AuCdSb (F-43m): calculated and measured properties

Lattice constant a
- calculated, PBEsol: 6.549 Å
- experiment: 6.253 Å (cubic)